| Compound | Symmetry | Method | Remark | ΔEf [eV/atom] |
|---|---|---|---|---|
| VTiCN | No. 166 | vdW-DF-cx | doubtful: it includes the strain energy of another functional's geometry | -1.19 |
| Pt5Rh | No. 123 | r2SCAN | - | -0.01 |
| CsLiSnBr5Cl | No. 1 | r2SCAN | - | -1.45 |
| Ca3SeC3 | No. 187 | WC | - | -0.63 |
| LaAuMn2 | No. 160 | BLYP | not the ground state; doubtful: it includes the strain energy of another functional's geometry | -0.02 |
| Hf3TaCN3 | No. 123 | r²SCAN+D3(BJ)-ATM+SOC | - | -1.61 |
| WPtNi2 | No. 119 | r²SCAN+rVV10 | - | -0.17 |
| InAl2P3 | No. 9 | r²SCAN+D3(BJ)-ATM | doubtful: it includes the strain energy of another functional's geometry | -0.61 |
| BaLaCa2Pt | P4/mmm | PBEsol+SOC | doubtful: it includes the strain energy of another functional's geometry | -0.41 |
| Pt3HgO6 | No. 65 | r²SCAN+rVV10 | doubtful: it includes the strain energy of another functional's geometry | -0.67 |
| Zr2GeSiO8 | No. 82 | r²SCAN+rVV10 | - | -3.15 |
| Nb2AlSb3 | No. 115 | r2SCAN | - | -0.33 |